[r²SCAN] SrAu2InAl (space group I-4m2), Mössbauer signal from 197Au nuclei: Au Mössbauer ΔE_Q = -0.73 mm/s, gold electric field gradient (V_zz) = -6.91 ×10²¹ V/m², EFG asymmetry parameter η at the Au site = 0.03
[r²SCAN] BaAu2Al2 (space group C2/c), Mössbauer signal from 197Au nuclei: Au Mössbauer ΔE_Q = 3.91 mm/s, gold electric field gradient (V_zz) = 35.4 ×10²¹ V/m², EFG asymmetry parameter η at the Au site = 0.50
[r2SCAN with spin–orbit coupling] tetragonal K2SnCl6 (space group P4/mnc), CB electrons: thermopower at 300 K for a doping level of 1e+21 cm⁻³ = -21 uV/K
[r²SCAN] Ra2BiF8 (space group Imm2): energy above the ground-state hull = 12 meV atom⁻¹, cohesive energy (E_coh) = 4.37 eV atom⁻¹, mass density = 7.50 g cm⁻³, ΔH_f (incl. SOC) = -3.207 eV atom⁻¹
[r2SCAN with spin–orbit coupling] Ba2GdSbO6 (space group R-3): magnetocrystalline anisotropy coefficient = -0.0015 MJ/m³, E_MAE = -0.0014 meV per magnetic atom
[r²SCAN] HfPtAl (space group P-62c): hafnium electric field gradient (V_zz) = 14.6 ×10²¹ V/m², EFG asymmetry parameter η at the Hf site = 0.69, absolute value of the nuclear quadrupole coupling constant of hafnium = 1190 MHz, highest nuclear quadrupole resonance frequency of hafnium = 242 MHz
[r2SCAN+rVV10] cubic YIr2(111) grown on orthorhombic W2C(010) (remark: the work of separation and contact potential missed their lab checks): contact potential difference (CPD) = -0.44 eV
[r2SCAN+rVV10] InSbSe (space group Cm): root-mean-square displacement of indium atoms along a at 298 K = 0.150 Å, rms displacement of In along the b axis at 298 K = 0.121 Å, rms displacement of In along c at 298 K = 0.126 Å, root-mean-square displacement of antimony atoms along a at 298 K = 0.152 Å, rms displacement of Sb along the b axis at 298 K = 0.142 Å, rms displacement of Sb along c at 298 K = 0.198 Å
[r2SCAN+rVV10] Al(001)/rock salt-type KCl(001) stack: interfacial distance = 3.15 Å
[r2SCAN with spin–orbit coupling] Mn4Co8Ga3Al (space group R-3m): magnetocrystalline anisotropy coefficient = -0.58 MJ/m³, E_MAE = -0.056 meV per magnetic atom
[HSE06 with spin–orbit coupling] interface of InAlP (In fraction 0.4375) with In0.25Ga0.75As0.125P0.875, strained to GaAs (001): barrier height for electrons going from In0.4375Al0.5625P to In0.25Ga0.75As0.125P0.875 = 0.077 eV
[r2SCAN with spin–orbit coupling] Bi4Te3S3 (space group R3m), CB electrons (remark: The undoped crystal's own electrons and holes change the coefficient by 10 μV/K or more up to 10¹⁹ per cm³ at 300 K, up to 10²⁰ at 600 K and up to 10²⁰ at 900 K, and the second set's often at heavier doping and lower temperature too. Those values, of which some even have their sign reversed, hang on the gap, and on giving electrons and holes the same relaxation time. r2SCAN usually makes a gap too narrow. HSE06 gives these bands a gap of 0.03 eV): thermopower at 600 K for a doping level of 1e+18 cm⁻³ = 8 uV/K, thermopower at 600 K for a doping level of 1e+19 cm⁻³ = -14 uV/K
[HSE06] CdSn0.5Si0.5P2 (space group I-42d), randomly substituted solid solution: computed bowing constant of the band gap = 0.70 eV
[r2SCAN with HSE06 band edges] Zn2SnO4 (space group Cmmm), Sb on Sn's site, in the growth that favours it most (remark: further charges may be stable): formation energy in the 0 charge state with the Fermi level at the valence band maximum = 0.17 eV
[r2SCAN with spin–orbit coupling] Hf2CuGe4 (space group Cmcm), electrons (remark: The undoped crystal's own electrons and holes change the coefficient by 10 μV/K or more up to 10²⁰ per cm³ at 300 K, up to 10²¹ at 600 K and up to 10²¹ at 900 K, and the second set's often at heavier doping and lower temperature too. Those values, of which some even have their sign reversed, hang on the overlap, and on giving electrons and holes the same relaxation time): thermopower at 600 K for a doping level of 1e+18 cm⁻³ = 9 uV/K, thermopower at 600 K for a doping level of 1e+19 cm⁻³ = 9 uV/K, thermopower at 600 K for a doping level of 1e+20 cm⁻³ = 9 uV/K
[r2SCAN+rVV10 with dielectric-dependent hybrid r2SCAN band edges] cubic AlP(110) with a cubic SiGe(110) overlayer (remark: not checked against measurements): barrier height for electrons going from AlP to SiGe = 0.16 eV
[HSE06 with spin–orbit coupling] Ca2GaGeP (space group P21/m), electrons: thermopower at 600 K for a doping level of 1e+18 cm⁻³ = 14 uV/K
[r2SCAN+rVV10] tetragonal Nb5Si3(100) grown on cubic In2O3(100) (remark: this method failed a lab check: work of separation): interface separation energy = 2.73 J/m²
[r²SCAN] La2AgAlS5 (space group Cmc21): polaron-renormalized electron effective mass = 1.8 m0
[r²SCAN] cubic Laves phase GdPt2: platinum electric field gradient (V_zz) = -23.5 ×10²¹ V/m², EFG asymmetry parameter η at the Pt site = 0.00
[r²SCAN] Sr2IrTaO6 (space group C2/m): iridium electric field gradient (V_zz) = -0.67 ×10²¹ V/m², EFG asymmetry parameter η at the Ir site = 0.10
[r2SCAN+rVV10] P63mc Ru7B3(10-10) on I-42d SiO2(100) (remark: this method failed a lab check: work of separation): interface separation energy = 1.68 J/m²
[r2SCAN with spin–orbit coupling] Mg2MoNi9 (space group R3m): magnetocrystalline anisotropy coefficient = 0.043 MJ/m³, E_MAE = 0.0037 meV per magnetic atom
[r2SCAN with spin–orbit coupling] Ni13Cu3 (space group Amm2): magnetocrystalline anisotropy coefficient = 0.052 MJ/m³, E_MAE = 0.0042 meV per magnetic atom
[HSE06 with spin–orbit coupling] SrIn2N2 (space group P63/mmc), holes in the valence band: thermopower at 900 K for a doping level of 1e+21 cm⁻³ = 112 uV/K
[HSE06] Mg2GeO4 (space group Pnma), Ge vacancy defect (Vac_{Ge}) (remark: further charges may be stable): ε(1+/0) − E_v = 2.16 eV, E_c − ε(1+/0) = 3.31 eV, ε(0/2-) − E_v = 3.23 eV, E_c − ε(0/2-) = 2.24 eV
[HSE06 with spin–orbit coupling] Ca3Ta2O8 (space group C2/c), CB electrons (remark: The electrons are so heavy that they may hop rather than move in bands, which the calculation assumes): largest ratio of power factor to scattering time at 300 K = 9.7 ×10¹⁰ W/(m K² s), largest ratio of power factor to scattering time at 600 K = 12 ×10¹⁰ W/(m K² s), largest ratio of power factor to scattering time at 900 K = 12 ×10¹⁰ W/(m K² s)
[r2SCAN+rVV10 with HSE06 band edges] C10H10Na2O8S2 (space group P21/c), O-site Cl (Cl_{O}), site 4e at 0.09 0.08 0.8, in equilibrium with the phases into which the crystal would decompose (remark: further charges may be stable): formation energy in the +1 charge state with the Fermi level at the valence band maximum = 0.20 eV
[r2SCAN+rVV10] Ba8PtS3I4 (space group R-3m): E_f = -1.8 eV atom⁻¹
[r²SCAN] Ca7IrN6 (space group Ibam): iridium electric field gradient (V_zz) = 30.3 ×10²¹ V/m², EFG asymmetry parameter η at the Ir site = 0.15, absolute value of the nuclear quadrupole coupling constant of iridium = 597 MHz, highest nuclear quadrupole resonance frequency of iridium = 300 MHz
[r2SCAN with spin–orbit coupling] MnNi4 (space group I4/m): magnetocrystalline anisotropy coefficient = -0.58 MJ/m³, E_MAE = -0.040 meV per magnetic atom
[r2SCAN+U] tavorite LiFe(SO4)F, at 300 K: upper cut-off frequency enclosing 90% of the integrated spectral thermal conductivity κ(ω) = 169 cm-1